Computed values

Crystal; Symmetry; System; Method; Result
Zr4N3; Cmmm; -; LAK; D(E) averaged from about 0.4 eV below to about 0.4 eV above EF 0.380 states/eV per atom
(110)-oriented InGeI3 surface; Cmcm; 12.4 Å film; PBEsol; ionization energy 5.5 eV